Task: estimate the ωB97X-D3(BJ) result for the transition state of the gas-phase ligand exchange Pt(CH3)2(cod) + AlCl3 → Pt(CH3)(cod)Cl + Al(CH3)Cl2 (singlet path; cod: 1,5-cyclooctadiene).
Answer: length of the breaking Pt–C bond 2.80 Å, MBO(Pt–C) for the breaking bond 0.20, length of the breaking Al–Cl bond 2.24 Å, MBO(Al–Cl) for the breaking bond 0.75, forming Pt–Cl bond length 2.48 Å and forming-bond Pt-Cl Mayer BO 0.40